Compound; Symmetry; System; Theory; Remark; Total spin magnetic moment of the cell [Bohr magnetons]; Highest spin moment of any atom [Bohr magnetons]
wolframite-type ScNbO4; -; Fe_{Nb}, sublattice concentration 1/4; r2SCAN; -; 3; 2.299
ScNbCo2Sb2; #31; Co_{Sc}^0, 24 atoms per supercell; MS0; -; 4; 2.340
Mg7NiO8; P4/mmm; Cu substituting for Mg (site 3 of 4), 1 in 28; r2SCAN; doubtful; 7; 1.683
cubic pyrochlore Ca2Nb2O7; -; Y_{Ca}, sublattice concentration 1/8; DSH; doubtful; 0.500; 0.127
Rb2Co2NiS4; Fmmm; Fe substituting for Ni, 1 in 4; r2SCAN; -; 10; 2.161
AgGaTe2; I-42d; Ti substituting for Ag, 1 in 8; HSE06; doubtful; 0.247; 0.022
Ga2Te5; #87; W_{Te} (4-fold site), sublattice concentration 1/20; r²SCAN+rVV10; -; 4; 2.900
thortveitite-type Sc2Ge2O7; #12; Re_{Ge}, sublattice concentration 1/6; MS0; -; 1; 0.804
LiTaCoAl; #216; Li_{Ta}^0, 32 atoms per supercell; vdW-DF2; doubtful: the moment doesn't fit the electron count, so bands are partly filled on this k-mesh; 2.998; 0.269
In5Al2Sb7; #1; V_{In}^0 (site 3 of 5), 42 atoms per supercell; r2SCAN; -; 0.968; 0.289
WMo4S4Se6; -; As substituting for S (site 4 of 4) in a sheet, 25% As; WC; doubtful; 0.001; 0.000
Sr4BiTe2Br; #139; Se_{Br}, sublattice concentration 1/4; HSE06; doubtful; 0.002; 0.085
CrGaSe3; #2; Ge_{Ga}, sublattice concentration 1/6; LDA; -; 17.01; 3.309
ZnC4H2O4; #15; P_{C} (next to 1 H), 12.5% P doping; PBEsol; -; 1; 0.139
MoGe5N8; #53; distant pair; r2SCAN; -; 4; 1.259
H2PbAlO2F3; #2; V_{F}^0 (next to 1 Al), 36 atoms per supercell; r²SCAN+rVV10; -; 1; 0.145